crystal & system & theory & remark & centroid of the minority-spin V d resonance in the conduction band, measured from the valence band maximum [eV] & minimum energy of the minority-spin V d band within the conduction band, measured from the valence-band edge [eV] & maximum energy of the minority-spin V d level within the conduction band above the VBM [eV] & occupancy f of the V-d level in the CB (minority spin) [%] & V site projection of the spin-minority V d-derived conduction-band state [%] \\
\hline
4H-SiC (P63mc) with V on 2.78% of the C sites (1.3×10²¹ cm⁻³) & periodic array of neutral dopants, site beside 4 Si (hexagonal), at the undoped r2SCAN lattice, site symmetry m, no spin-orbit coupling & TASK on r2SCAN geometries & not checked against measurements; another form is close in energy, and other methods may prefer it & 4.01 & 3.24 & 5.09 & 0.0 & 41 \\
Si3Ge (P-4m2) with V on 6.25% of the Ge sites (7.5×10²⁰ cm⁻³) & ordered alloy, periodic array of neutral dopants, at the undoped r2SCAN lattice, no spin-orbit coupling & LAK on r2SCAN geometries & not checked against measurements & 1.66 & 0.86 & 2.73 & 0.0 & 53 \\
3C-SiC (F-43m) with V on 1.56% of the Si sites (7.6×10²⁰ cm⁻³) & periodic array of neutral dopants, at the undoped r2SCAN lattice, site symmetry -42m, no spin-orbit coupling & TASK on r2SCAN geometries & not checked against measurements; another form is close in energy, and other methods may prefer it & 3.56 & 2.82 & 4.35 & 0.0 & 54 \\